Simulation summary

HCOOH(ads) → HCO(ads) + OH(ads) on Rh(111) at an acac precoverage of 1.9 nm⁻², 1.57 nm² cell, acac: acetylacetonate
functional: r2SCAN+rVV10//rev-vdW-DF2
remark: the same calculation in rev-vdW-DF2 missed its lab check on clean surfaces' barriers; any barrier to entering the layer is left out; the slab's lower magnetic state isn't used
energy of the activated complex relative to the reactant in the gas phase: -0.67 eV

trimolybdenum silicide (#223), silicon-site titanium (Ti_Si)
functional: RPBE on r2SCAN geometries
remark: not checked against measurements
Ti impurity formation energy, referenced to bulk Ti and bulk Si: 1.18 eV